First-principles data

harmonic phonons (r2SCAN+U, with PBEsol+U's Born charges) predicts that NiSeO4 (Cmcm) has a softest zone-centre optic mode frequency (r²SCAN+U, negative when imaginary) of 129 1/cm, a r2SCAN+U wavenumber of the highest optical mode at Γ excluding the non-analytical term of 939 1/cm, a minimum phonon frequency over cell-doubling q-points calculated with r2SCAN+U (negative values indicate imaginary modes) of 88 1/cm, a largest imaginary phonon frequency (r2SCAN+U, reported as negative, 0 if none) of 0 1/cm, an upper limit of the r²SCAN+U phonon spectrum of 950 1/cm and an average phonon frequency (r2SCAN+U) of 406 1/cm. r²SCAN gives VMnS3 (P-1) a shear modulus of 36 GPa and an E of 90 GPa. r2SCAN+rVV10 gives yttrium oxyselenide (I4/mmm) a shear modulus of 33 GPa and an E of 89 GPa. r²SCAN gives BeHf3N (Cmcm) a shear modulus of 108 GPa and an E of 264 GPa. r²SCAN gives Ti2SiN (P6_3/mmc) a r2SCAN-calculated λ × mean-squared phonon energy of 431 meV², a logarithmic average phonon frequency ω_log in r2SCAN of 30.4 meV and a pair-breaking current density in the absence of defects of 0.00 MA/cm². r2SCAN+rVV10 gives the (010) surface of PbY2Si2Se8 (Cc) a surface formation energy of 0.4 J m⁻². r²SCAN predicts that Ru3Co5 (Cmmm) has a volume per atom of 12 Å3/atom. r2SCAN+rVV10 gives BaLaCuTe3 (Pnma) an E_form of -1.5 eV/atom. the free ion's multiplets gives ThSmN2 (R-3m) a μ_eff (free f ion, 300 K) of 1.6 Bohr magnetons. G0W0@HSE06 with spin-orbit coupling gives Ti5O2 (C2/c) an E_inv (G0W0, negative for inverted bands) of 0.40 eV and a class margin from G₀W₀ quasiparticle energies of 0.40 eV. r²SCAN predicts that silver perrhenate (I4_1/a) has a static k value of 8. HSE06 predicts that Zr2PbO6 (P-31m) has a theoretical bandgap of 2.8 eV.